Calculated properties

- TiRu2O6 (P21/c): DFT (r2SCAN) gain of a non-collinear order over the lowest collinear one 0.0 meV per magnetic atom, gain of a non-collinear order with the crystal held 0.0 meV per magnetic atom, gain of a non-coplanar order over the lowest flat or collinear one 0.0 meV per magnetic atom, gain of the lowest order found, collinear or not, over the try's own 4.8 meV per magnetic atom, net moment per magnetic atom with spins free to turn 0.00 μB, magnetisation with spins free to turn 0.00 T